{"formula": "ZrSiC2", "sg": "No. 186", "xc": "DFT-LDA", "CBM effective mass [m_0]": 0.20}